Simulation summary

Compound	Space group	Case	Method	Remark	Result
Mg-Pt-Pd compound MgPtPd<sub>2</sub>	P4/mmm	-2% isotropic strain within the (001) plane	HSE06	-	density of states N(E) averaged over approximately E<sub>F</sub> ± 0.2 eV 0.709 states/eV per atom; average Fermi velocity 4.618 10⁵ m/s; average in-plane stress (tensile positive) -2.862 GPa
Au<sub>2</sub>CdSiSe<sub>4</sub>	I-42m	-	r2SCAN	without LO-TO splitting	highest-frequency Γ mode without LO–TO splitting 384 cm⁻¹